Calculated properties

amorphous As19Si18Se45Te18 / r2SCAN+rVV10 (remark: a learned potential made the glass; this method failed its lab check; its conductivities tend to be low) / thermal conductivity at 100 K from Allen-Feldman theory: 0.120 W/m·K / thermal conductivity at 150 K from Allen-Feldman theory: 0.127 W/m·K / thermal conductivity at 200 K from Allen-Feldman theory: 0.131 W/m·K / thermal conductivity at 250 K from Allen-Feldman theory: 0.133 W/m·K / thermal conductivity at 400 K from Allen-Feldman theory: 0.136 W/m·K / thermal conductivity at 500 K from Allen-Feldman theory: 0.137 W/m·K
a-Si0.53Mg0.28K0.13Zn0.06O1.47 / r2SCAN+rVV10 (remark: a learned potential made the glass) / mass density ρm: 2.631 g cm⁻³ / Young modulus: 64.483 GPa / avg. CN of cations: 4.635 / bond length averaged over all bonds: 2.043 Å / formation energy: -2.857 eV/atom
a-Zr<sub>0.68</sub>Al<sub>0.32</sub>O<sub>x</sub> / r2SCAN+rVV10 (remark: a learned potential made the glass) / dens.: 4.89 g cm⁻³
amorphous silicon aluminum oxynitride (Si0.59Al0.41O0.568N0.818) / r2SCAN+rVV10 (remark: a learned potential made the glass; this method failed its lab check; its conductivities tend to be low) / thermal conductivity at 100 K from Allen-Feldman theory: 0.495 W/m·K / thermal conductivity at 150 K from Allen-Feldman theory: 0.793 W/m·K / thermal conductivity at 200 K from Allen-Feldman theory: 1.02 W/m·K / thermal conductivity at 250 K from Allen-Feldman theory: 1.19 W/m·K / thermal conductivity at 400 K from Allen-Feldman theory: 1.49 W/m·K / thermal conductivity at 500 K from Allen-Feldman theory: 1.60 W/m·K
a-Zr0.51Nb0.49O2.24 / r2SCAN with HSE06's shift (remark: a learned potential made the glass) / computed Tauc band gap: 4.315 eV / refractive index n at λ = 633 nm: 2.210
a-Zn<sub>0.53</sub>Sn<sub>0.34</sub>W<sub>0.13</sub>O<sub>x</sub> / r2SCAN+rVV10 (remark: a learned potential made the glass) / isochoric specific heat capacity from harmonic phonons at 500 K: 0.467 J/g·K / isochoric specific heat capacity from harmonic phonons at 600 K: 0.482 J/g·K
a-Al0.59Si0.24Li0.17O1.45 / r2SCAN+rVV10 (remark: a learned potential made the glass) / k_min(300 K) in the Cahill-Pohl model: 1.3 W/m·K / high-temperature k_min from the Cahill model: 1.6 W/m·K / vL: 6.87 km s⁻¹ / shear wave speed: 3.95 km s⁻¹
a-Sn0.7Si0.21Ga0.09O1.95 / r2SCAN+rVV10 (remark: a learned potential made the glass) / isochoric specific heat capacity from harmonic phonons at 100 K: 0.171 J/g·K / isochoric specific heat capacity from harmonic phonons at 150 K: 0.256 J/g·K / isochoric specific heat capacity from harmonic phonons at 200 K: 0.324 J/g·K / isochoric specific heat capacity from harmonic phonons at 250 K: 0.376 J/g·K / isochoric specific heat capacity from harmonic phonons at 300 K: 0.417 J/g·K / isochoric specific heat capacity from harmonic phonons at 400 K: 0.471 J/g·K